DFT results

orthorhombic Mo₂W₂ZrHf in Imm2, (001) in-plane biaxial strain of +1.5% by PET-MAD-S 1.6 (machine-learned potential) -> cell volume per atom 18.5 Å³/atom
B2 cobalt monosilicide, (111) in-plane biaxial strain of +2.4% by DFT (LDA) -> computed electronic band gap 0.00 eV
rhombohedral MoHfLiNaO₆ in R3 by DFT-PBEsol (remark: without LO-TO splitting) -> top zone-centre optical mode 888 1/cm
α-lithium aluminum oxide in R3̄m by DFT-PBE -> lattice parameter a 2.825 Å, cell parameter along the c axis 14.34 Å, theoretical density 3.314 g/cm³, avg. NN distance rNN 1.977 Å [lab value: a = 2.8, c = 14.216 Å (α), density 3.4 g/cm³ (α, theoretical density)]